| crystal | space group | theory | remark | ΔE_mix vs. Pmm2 CdZn3Te4 and Pmm2 CdMg3Te4 [meV per atom] |
|---|---|---|---|---|
| Cd2MgZn5Te8 | #8 | DFT-LDA | doubtful: it includes the strain energy of another functional's geometry | 5.148 |